1. BaO3Zn2 in #36, wavelength: 193, thickness: 2000, diameter: 80, bias: 5, gap: HSE06, bands: semilocal: HSE06, with r2SCAN's spin-orbit correction calculated band gap in the photodiode 3.53 eV
2. Ba6BiP3 in #11: HSE06, with r2SCAN's spin-orbit correction calculated band gap in the photodiode 0.80 eV